First-principles data

| crystal | space group | system | theory | remark | result | experiment |
|---|---|---|---|---|---|---|
| rhombohedral ScCrS3 | No. 148 | at 600 K | r2SCAN | - | median phonon MFP for thermal transport 22 nm; median v_g of heat-carrying phonons 3.3 km s⁻¹; thermal-conductivity-weighted median phonon lifetime 5.4 ps | - |
| Ag2Sc2ZrS6 | P-31m | - | HSE06 + spin-orbit coupling | - | ratio of electrical conductivity to relaxation time at 900 K without doping 0.00045 ×10¹⁸ per Ω m s | - |
| tetragonal Ba6Zn6ZrS14 | No. 140 | at 300 K | r2SCAN+rVV10 | - | median phonon MFP for thermal transport 19 nm; median v_g of heat-carrying phonons 2.4 km s⁻¹; thermal-conductivity-weighted median phonon lifetime 7.7 ps | - |
| monoclinic Y5ScN6 | No. 12 | n-type conduction | HSE06 + spin-orbit coupling | - | S at carrier concentration 1e+18 cm⁻³ and T = 300 K -444 μV/K; S at carrier concentration 1e+19 cm⁻³ and T = 300 K -251 μV/K; S at carrier concentration 1e+20 cm⁻³ and T = 300 K -90 μV/K; S at carrier concentration 1e+21 cm⁻³ and T = 300 K -21 μV/K | - |
| Bi4MgO8 | P1 | - | r2SCAN | signs depend on the cell's orientation | piezoelectric coefficient d21 -11.6 pC/N; piezoelectric coefficient d22 -0.4 pC/N; piezoelectric coefficient d23 6.1 pC/N; piezoelectric coefficient d24 2.0 pC/N; piezoelectric coefficient d25 -86.9 pC/N; piezoelectric coefficient d26 -57.8 pC/N | - |
| BeO | F-43m | - | r2SCAN | - | formation energy -2.97 eV atom⁻¹ | BeO (wurtzite, P63mc): formation enthalpy -608 kJ/mol |
| orthorhombic Ca2VO3 | No. 71 | - | r2SCAN+U | - | single-axis rms displacement u_rms (Ca, 0 K) 0.043 Å; single-axis rms displacement u_rms (V, 0 K) 0.041 Å; single-axis rms displacement u_rms (O, 0 K) 0.055 Å | - |
| triclinic CuSnF6 | No. 2 | - | r2SCAN and HSE06 | - | electronic dielectric constant 2.24; phonon contribution to the static permittivity 3.11; refractive index 1.50; birefringence 0.032; electronic zero-frequency reflectivity R(0) 0.039; electronic polarizability 7.32 Å³ per formula unit | - |
| orthorhombic BaCaMgAs2 | No. 36 | - | HSE06 + spin-orbit coupling | - | ratio of electrical conductivity to relaxation time at 600 K without doping 3.6e-05 ×10¹⁸ per Ω m s; ratio of electrical conductivity to relaxation time at 900 K without doping 0.0031 ×10¹⁸ per Ω m s | - |
| hexagonal Ba3Ir(CN)3 | No. 176 | at 300 K | r2SCAN | - | frequency at which the normalised accumulated lattice thermal conductivity reaches 50% 33 cm-1; frequency at which the normalised accumulated lattice thermal conductivity reaches 90% 89 cm-1 | - |
| trigonal Ba3Zr2TiO9 | No. 164 | - | r2SCAN | - | energy above the hull (EAH) 3 meV atom⁻¹; crystal binding energy relative to isolated atoms 6.71 eV atom⁻¹; density 6.17 g/cm3 | - |
| hexagonal SmPd2Al3 | No. 191 | - | r2SCAN | - | single-axis rms displacement u_rms (Sm, 298 K) 0.077 Å; single-axis rms displacement u_rms (Pd, 298 K) 0.081 Å; single-axis rms displacement u_rms (Al, 298 K) 0.084 Å | - |
| Ba4In6O13 | Iba2 | electrons | HSE06 + spin-orbit coupling | - | highest power factor normalised by the relaxation time at 300 K 2.2 ×10¹⁰ W/(m K² s); highest power factor normalised by the relaxation time at 600 K 5.9 ×10¹⁰ W/(m K² s); highest power factor normalised by the relaxation time at 900 K 10 ×10¹⁰ W/(m K² s) | - |
| Ba2PdF6 | Cmce | - | r2SCAN | - | static ε_r 6.9 | - |
| willemite-type Zn2GeO4 | - | free holes | HSE06 + spin-orbit coupling | - | S at carrier concentration 1e+18 cm⁻³ and T = 300 K 768 μV/K; S at carrier concentration 1e+19 cm⁻³ and T = 300 K 570 μV/K; S at carrier concentration 1e+20 cm⁻³ and T = 300 K 371 μV/K; S at carrier concentration 1e+21 cm⁻³ and T = 300 K 171 μV/K | - |
| Ba3AlAs3 | Cmce | - | r2SCAN+rVV10 | - | root-mean-square displacement of arsenic atoms along a at 298 K 0.108 Å; rms displacement of As along the b axis at 298 K 0.116 Å; rms vibrational amplitude of arsenic in the c direction at 298 K 0.109 Å | - |
| rhombohedral HgGaSbTe | No. 160 | n-type conduction | HSE06 + spin-orbit coupling | - | S at carrier concentration 1e+18 cm⁻³ and T = 900 K -82 μV/K; S at carrier concentration 1e+19 cm⁻³ and T = 900 K -121 μV/K | - |
| triclinic Ca2N2Se | No. 2 | - | r2SCAN and HSE06 | - | ν of the strongest IR band 368 cm-1; highest infrared intensity among the vibrational modes 274 km/mol; total IR intensity 1788 km/mol; largest ω_LO among the polar modes 413 cm-1 | - |
| orthorhombic BaGa2B2O7 | No. 63 | at 300 K | r2SCAN | - | frequency at which the normalised accumulated lattice thermal conductivity reaches 50% 56 cm-1; frequency at which the normalised accumulated lattice thermal conductivity reaches 90% 205 cm-1 | - |
| CuAuAl2Te4 | I-4 | - | r2SCAN+rVV10 and r2SCAN | - | ν of the strongest IR band 313 cm-1; highest infrared intensity among the vibrational modes 742 km/mol; total IR intensity 1662 km/mol; largest ω_LO among the polar modes 329 cm-1 | - |
| orthorhombic ordered In0.5Al0.5N | No. 33 | - | r2SCAN | - | average linear thermal expansion coefficient at 300 K 3.6 ppm/K; mean α_L (300–1000 K) 5.2 ppm/K; fully quasi-harmonic thermal expansion coefficient at 300 K 3.7 ppm/K; Grüneisen parameter γ at 300 K 0.82; isochoric temperature derivative of pressure at 300 K 1.9 MPa/K; zero-point lattice expansion ΔV/V 0.70 % of volume | - |
| triclinic MgMo2O2(PO4)2 | No. 1 | - | r2SCAN+U and HSE06 | signs depend on the cell's orientation | piezoelectric matrix element e21 (stress-charge form) 0.21 C/m²; piezoelectric matrix element e22 (stress-charge form) 0.50 C/m²; piezoelectric matrix element e23 (stress-charge form) 0.01 C/m²; piezoelectric matrix element e24 (stress-charge form) 0.11 C/m²; piezoelectric matrix element e25 (stress-charge form) 0.18 C/m²; piezoelectric matrix element e26 (stress-charge form) 0.08 C/m² | - |
| rhombohedral Ga7Te10 | No. 155 | at 600 K | r2SCAN+rVV10 | - | lattice thermal conductivity (k_L) 0.62 W m⁻¹ K⁻¹; isotopically pure κ_ph 0.62 W m⁻¹ K⁻¹; lattice thermal conductivity at a crystallite size of 100 nm 0.43 W m⁻¹ K⁻¹; phonon thermal diffusivity 0.48 mm²/s; volumetric heat capacity at constant volume 1.30 MJ/(m³ K); heat-capacity-weighted phonon–phonon linewidth in per cent of frequency 2.8 | - |
| orthorhombic Ta3W | No. 71 | - | PBEsol + spin-orbit coupling | - | Drude plasma frequency in the a direction 7.8 eV; plasma frequency along the b axis 6.8 eV; c-axis plasma frequency 5.7 eV | - |
| triclinic K2Mo2O7 | No. 2 | at 300 K | r2SCAN | - | phononic part of the thermal conductivity for heat flow along the crystallographic a axis 0.71 W m⁻¹ K⁻¹; b-direction phonon thermal conductivity k_ph 1.1 W m⁻¹ K⁻¹; LTC along the c-axis 0.80 W m⁻¹ K⁻¹ | - |
| tetragonal BaZnBi2 | No. 139 | n-type conduction | r2SCAN + spin-orbit coupling | The undoped crystal's own electrons and holes change the coefficient by 10 μV/K or more up to 10²⁰ per cm³ at 300 K, up to 10²¹ at 600 K and up to 10²¹ at 900 K, and the second set's often at heavier doping and lower temperature too. Those values, of which some even have their sign reversed, hang on the overlap, and on giving electrons and holes the same relaxation time. r2SCAN can close a real gap. HSE06 gives these bands no gap | S at carrier concentration 1e+18 cm⁻³ and T = 300 K 31 μV/K; S at carrier concentration 1e+19 cm⁻³ and T = 300 K 30 μV/K; S at carrier concentration 1e+20 cm⁻³ and T = 300 K 16 μV/K; S at carrier concentration 1e+21 cm⁻³ and T = 300 K -61 μV/K | - |
| rhombohedral SrZnCr2O8 | No. 148 | at 300 K | r2SCAN | - | median phonon MFP for thermal transport 5.9 nm; median v_g of heat-carrying phonons 2.3 km s⁻¹; thermal-conductivity-weighted median phonon lifetime 2.1 ps | - |
| orthorhombic ordered Cd0.2Zn0.8Se0.8S0.2 | No. 44 | free holes | r2SCAN + spin-orbit coupling | - | S at carrier concentration 1e+18 cm⁻³ and T = 900 K 682 μV/K; S at carrier concentration 1e+19 cm⁻³ and T = 900 K 485 μV/K; S at carrier concentration 1e+20 cm⁻³ and T = 900 K 292 μV/K; S at carrier concentration 1e+21 cm⁻³ and T = 900 K 135 μV/K | - |
| tetragonal SnGeVO6 | No. 102 | - | r2SCAN+U | - | shortest Ge–O bond length 1.89 Å; shortest V–O bond length 1.92 Å; shortest Sn–O bond length 2.03 Å | - |
| monoclinic Ag2Mg2TeO6 | No. 12 | - | r2SCAN | - | phonon free energy at 50 K 66 meV atom⁻¹; phonon free energy at 100 K 64 meV atom⁻¹; phonon free energy at 200 K 54 meV atom⁻¹; phonon free energy at 298 K 36 meV atom⁻¹; phonon free energy at 600 K -54 meV atom⁻¹; phonon free energy at 1000 K -228 meV atom⁻¹ | - |
| SrAu2S2 | I41/amd | - | r2SCAN+rVV10 | - | formation energy -1.02 eV atom⁻¹ | - |
| YCuS2 | Pnma | S 2p3/2 core level | HSE06 | - | VBM-referenced binding energy (BE) 160.52 eV | - |